Calculated properties

Within r2SCAN ΔSCF on r2SCAN+rVV10 geometries, the bare GaSb(110) surface (remark: the substrate's Ga line converged slowly; its calibration, in a metal, may not carry over) is found to have a core-level Ga 2p3/2 binding energy (interior line, about 5 Å deep, from the vacuum level, calibrated to one measured line) of 1121.49 eV. Within r2SCAN+rVV10, pseudomorphic Nb on Al(110) (1 monolayer) is found to have a work function of 4.22 eV, a shortest distance from the first layer to substrate Al of 2.71 Å, a magnitude of the top layer's Hirshfeld spin moment per atom of 0.68 μB and a top layer's d-band centre relative to the Fermi level of 0.49 eV.